Simulation summary

## Ba2GeSe2TeS (Pm)
r²SCAN results
remark: doubtful: the cell and its end members may not have kept one structure
energy of mixing ΔE<sub>mix</sub> (reference states: Ba<sub>2</sub>GeSe<sub>2</sub>Te<sub>2</sub> and Ba<sub>2</sub>GeSe<sub>2</sub>S<sub>2</sub>, both in space group P21/m): 17.30 meV per atom